Task: estimate the r2SCAN+rVV10 result for Er2Tl3In3 [Pmmm].
Answer: Wulff shape elongation 1.02, particle flatness (Wulff model) 1, mean specific surface energy of the Wulff polyhedron 0.89 J m⁻², formation energy of a 5-nanometer particle -0.216 eV/atom and Wulff shape sphericity Ψ 0.94

Q: What does r2SCAN give for LaCoN3 [C2/m]?
A: The Wulff shape elongation is 1.51, the particle flatness (Wulff model) is 1.06, the Wulff area fraction of the main facet family is 45 %, the mean specific surface energy of the Wulff polyhedron is 0.59 J m⁻², the formation energy of a 5-nanometer particle is -0.525 eV/atom and the Wulff shape sphericity Ψ is 0.85.

Task: estimate the r2SCAN+rVV10 result for CuCd2InSe4 [Cm].
Answer: Wulff shape elongation 1.38, particle flatness (Wulff model) 1.021, Wulff area fraction of the main facet family 19 %, mean specific surface energy of the Wulff polyhedron 0.50 J m⁻², formation energy of a 5-nanometer particle -0.498 eV/atom and Wulff shape sphericity Ψ 0.94

Q: What does r2SCAN give for Ba2MoO4 [I4/mmm]?
A: The Wulff shape elongation is 1, the particle flatness (Wulff model) is 1.77, the Wulff area fraction of the main facet family is 48 %, the mean specific surface energy of the Wulff polyhedron is 0.789 J m⁻², the formation energy of a 5-nanometer particle is -2.594 eV/atom and the Wulff shape sphericity Ψ is 0.83.

Task: estimate the r2SCAN+U result for Y4Ti3SnO14 [R-3m].
Answer: Wulff shape elongation 1, particle flatness (Wulff model) 1.03, Wulff area fraction of the main facet family 42 %, mean specific surface energy of the Wulff polyhedron 1.35 J m⁻², formation energy of a 5-nanometer particle -3.360 eV/atom and Wulff shape sphericity Ψ 0.93

Q: What does r2SCAN give for V5AlC2 [Immm]?
A: The Wulff shape elongation is 1.1, the particle flatness (Wulff model) is 1.044, the Wulff area fraction of the main facet family is 25 %, the mean specific surface energy of the Wulff polyhedron is 2.61 J m⁻², the formation energy of a 5-nanometer particle is -0.204 eV/atom and the Wulff shape sphericity Ψ is 0.95.

Task: estimate the r2SCAN+rVV10 result for Sc5Se4 [I4/m].
Answer: Wulff shape elongation 1.45, particle flatness (Wulff model) 1, Wulff area fraction of the main facet family 57 %, mean specific surface energy of the Wulff polyhedron 0.759 J m⁻², formation energy of a 5-nanometer particle -1.371 eV/atom and Wulff shape sphericity Ψ 0.88

Task: estimate the r2SCAN result for Na4F3 [R-3m].
Answer: Wulff shape elongation 1.07, particle flatness (Wulff model) 1, mean specific surface energy of the Wulff polyhedron 0.28 J m⁻², formation energy of a 5-nanometer particle -2.442 eV/atom and Wulff shape sphericity Ψ 0.826

Task: estimate the r2SCAN+rVV10 result for Sr2SiTe2Se2 [P21/m].
Answer: Wulff shape elongation 1.15, particle flatness (Wulff model) 1.165, Wulff area fraction of the main facet family 40 %, mean specific surface energy of the Wulff polyhedron 0.39 J m⁻², formation energy of a 5-nanometer particle -1.316 eV/atom and Wulff shape sphericity Ψ 0.87

Task: estimate the r2SCAN result for Sc4ZrN5 [Immm].
Answer: Wulff shape elongation 1, particle flatness (Wulff model) 1, mean specific surface energy of the Wulff polyhedron 1.434 J m⁻², formation energy of a 5-nanometer particle -2.015 eV/atom and Wulff shape sphericity Ψ 0.81

Task: estimate the r2SCAN result for Ruddlesden-Popper Ba2ZrO4.
Answer: Wulff shape elongation 1, particle flatness (Wulff model) 1.44, Wulff area fraction of the main facet family 40 %, mean specific surface energy of the Wulff polyhedron 0.83 J m⁻², formation energy of a 5-nanometer particle -3.259 eV/atom and Wulff shape sphericity Ψ 0.873

Task: estimate the r2SCAN+rVV10 result for Y4BiTe3 [I4/mmm].
Answer: Wulff shape elongation 1, particle flatness (Wulff model) 1.11, Wulff area fraction of the main facet family 64 %, mean specific surface energy of the Wulff polyhedron 0.595 J m⁻² and formation energy of a 5-nanometer particle -1.295 eV/atom